We ran PET-OMat-S (machine-learned potential) on orthorhombic Nb3MoCN2 (Immm, orthorhombic) and found that its heat of formation is -0.7 eV atom⁻¹. We ran PBEsol on tetragonal HfPd5Cu2 (I4/mmm, tetragonal) and found that its heat of formation is -0.5 eV atom⁻¹. When hexagonal TaWCo4 (P6_3mc, hexagonal) is calculated with PET-OMat-S (machine-learned potential), the heat of formation is -0.1 eV atom⁻¹. When orthorhombic Ti2VO6 (Pnnm, orthorhombic) is calculated with r2SCAN, the heat of formation is -3.0 eV atom⁻¹. When cubic Ba2LaRuS6 (Fm-3m, cubic) is calculated with SOGGA (remark: not the ground state; doubtful: it includes the strain energy of another functional's geometry), the heat of formation is -1.3 eV atom⁻¹. When orthorhombic HfTi2N (Cmmm, orthorhombic) is calculated with WC (remark: doubtful: it includes the strain energy of another functional's geometry), the heat of formation is -1.1 eV atom⁻¹. When K4AgAu3C8 (Fmmm) is calculated with r2SCAN, the heat of formation is 0.1 eV atom⁻¹. When monoclinic NbV3O10 (Pm, monoclinic) is calculated with r²SCAN+D3(BJ), the heat of formation is -2.6 eV atom⁻¹. When tetragonal Hf2Ta2NbC5 (I4/mmm, tetragonal) is calculated with r²SCAN+D3(BJ)-ATM, the heat of formation is -0.9 eV atom⁻¹. When orthorhombic SrPd2Bi (Pna2_1, orthorhombic) is calculated with MS1 (remark: doubtful: it includes the strain energy of another functional's geometry), the heat of formation is -0.7 eV atom⁻¹. We ran r2SCAN on PdBiSe (P213) and found that its heat of formation is -0.4 eV atom⁻¹. When tetragonal HfTiPt9In (I4/mmm, tetragonal) is calculated with r2SCAN, the heat of formation is -0.9 eV atom⁻¹.